First-principles data

| Crystal | Symmetry | Functional | Formation energy per atom [eV per atom] | experimental value |
|---|---|---|---|---|
| In2NP | P3m1 | rSCAN | -0.1 | - |
| Mn₃B₄ | No. 71 | GGA-PBEsol | -0.5 | formation enthalpy -236.4 kJ/mol (orthorhombic, 298 K) |